formula & symmetry & case & method & remark & result \\
\hline
gaseous YO(OH) & - & name: hydroxooxoyttrium & binary-encounter-Bethe (BEB) theory on Hartree-Fock orbitals with an ωB97M-V threshold & not checked against measurements; Hartree-Fock's electronic state may differ from DFT's & electron-impact total ionization cross section (TICS) at 10 eV 0.394 Å²; electron-impact total ionization cross section (TICS) at 12 eV 1.13 Å²; electron-impact total ionization cross section (TICS) at 15 eV 2.45 Å²; electron-impact total ionization cross section (TICS) at 20 eV 4.27 Å²; electron-impact total ionization cross section (TICS) at 30 eV 6.50 Å²; electron-impact total ionization cross section (TICS) at 50 eV 8.46 Å² \\
TaN (tantalum nitride) & P6̄m2 & C trapped at a vacancy of Ta, C next to 1 N, host N displaced off the lattice sites & r²SCAN+rVV10 on rescaled r²SCAN geometries & not checked against measurements & interstitial C–vacancy binding energy without zero-point correction (positive = attractive) 3.06 eV; zero-point-corrected vacancy binding energy E_bind of interstitial C (ZPE from r2SCAN, positive when binding is favorable) 3.07 eV \\
In-Ga-O in the amorphous phase (In:Ga at. ratio 3:1) & - & 18 Ga atoms, defect-free, quenched sample 4 & HSE06 on r²SCAN geometries & such values missed their lab check; a learned potential made the glass & average magnitude of the ⁷¹Ga quadrupole coupling constant C_Q over all Ga atoms 15.8 MHz; average magnitude of C_Q(⁷¹Ga) for the 10 Ga atoms bonded to 4 O 15.7 MHz; average magnitude of C_Q(⁷¹Ga) for the 7 Ga atoms bonded to 5 O 16.8 MHz \\
4H-silicon carbide & P6₃mc & (Cl_C + V_Si) complex, 4H polytype, charge +1, spin 1, on the hexagonal site of Si and the quasi-cubic site of C, about Cs symmetry, nucleus: Si with 4 C at 1.82 to 1.91 Å, 4.52 Å from the atom with the most spin & DD-PBE0 on HSE06 geometries & the isotropic part lacks core polarization & isotropic part of the ²⁹Si hyperfine tensor 9.41 MHz; anisotropic HF interaction constant b for ²⁹Si (defined by A∥ = a + 2b) -0.81 MHz \\
free pair of neutral calcium and yttrium atoms & - & lowest electronic state found, relative to the separate atoms & scalar-relativistic PBE0 & not checked against measurements & interaction potential at an internuclear distance of 1.2 Å 62.71 eV; interaction potential at an internuclear distance of 1.3 Å 43.13 eV; interaction potential at an internuclear distance of 1.4 Å 29.82 eV; interaction potential at an internuclear distance of 1.5 Å 20.66 eV; interaction potential at an internuclear distance of 1.6 Å 14.32 eV; interaction potential at an internuclear distance of 1.8 Å 6.973 eV \\
NH₂ adsorbed on N-precovered Rh(111) with 6.0 N atoms per nm² & - & 1.01 nm² cell & rev-vdW-DF2 & the layer has a lower arrangement that the search missed & shortest interfacial N–Rh bond, adsorbate N to surface Rh 2.04 angstrom; intramolecular N–H bond length of the adsorbed species 1.02 angstrom \\
gaseous HfCp(NMe2)3⁺ & - & doublet, cation of: (cyclopentadienyl)tris(dimethylamido)hafnium & ωB97X-D3(BJ) & - & q_Hirshfeld(Hf) 0.63 e; Hirshfeld charge of the cyclopentadienyl ligand 0.11 e; minimum Hirshfeld fragment charge q(NMe₂) of one dimethylamido ligand -0.07 e; most positive Hirshfeld fragment charge of a dimethylamido (NMe2) ligand 0.37 e; Hirshfeld spin population ρ_spin(Hf) -0.01; total Hirshfeld spin population of the C5H5 fragment 0.05 \\
In-Zn-O in the amorphous phase (In:Zn at. ratio 1:1) & - & In atom (bonded to 6 O; 3.62 Å from the defect) at interstitial H (charge -1; as H on metal; nearest metals Zn at 1.7 Å, In at 1.9 Å, Zn at 2.5 Å, Zn at 3.2 Å and In at 3.3 Å) & r2SCAN & not checked against measurements; a learned potential made the glass; usually not the lowest form at this charge; without the cell's charged background, about 0.2 eV higher per unit of positive charge; with the core hole its sign may differ & ΔEB(In 1s, initial state) with respect to the pristine-film In average -0.28 eV; ΔEB(In 1s, initial state) with respect to the same site in the defect-free cell 0.05 eV \\